Simulation summary

| Compound | Case | Method | Remark | Result |
|---|---|---|---|---|
| amorphous InGaZnO_x (In/Ga/Zn molar ratio 3/1/1) | In atom (bonded to 4 O and 1 H; to 5 O without the defect; 1.91 Å from the defect) at an O vacancy holding one H (charge +1; as H on metal; the missing O was bonded to 1 In and 3 Zn; nearest metals In at 2.0 Å, Zn at 2.1 Å, Zn at 2.2 Å, Zn at 2.7 Å and Zn at 3.2 Å) | HSE06 on r2SCAN geometries | such values missed their lab check, which had only other elements; a learned potential made the glass | quadrupole coupling C_Q of ¹¹⁵In 88 MHz |
| AlN(10-10) with one NH2 on each surface Al atom and one H on each surface N atom | surface N atom (bonded to 2 H and Al, and to Al of the adsorbate; donating 2 H bonds to N; level with the adsorbate-free surface's top heavy atom) beside the adsorbed product of the step N-H* + AlMe3 → N-AlMe2* + CH4, areal coverage of 1.08 per square nanometer | r2SCAN on r2SCAN+rVV10 geometries | the product may have lower forms | Bader charge of N (ground state) -1.75 e; Bader charge of N (with the core hole, counting its charge) -1.51 e |
| Janus 2H WSSe monolayer (no substrate) with substitutional W_Se | - | rev-vdW-DF2 | - | most stable charge with Fermi level in mid gap 0.00 e |
| polar o-phase of HfO2 (Pca2₁) | biaxially strained (0%) (001) film, monodomain state, direction 1 the long axis and direction 3 the polar axis, with P measured from fluorite | DFT-PBEsol | not checked against measurements | elastic constant C11 395 GPa; elastic constant C22 400 GPa; elastic constant C33 390 GPa; elastic constant C23 132 GPa; elastic constant C13 120 GPa; elastic constant C12 155 GPa |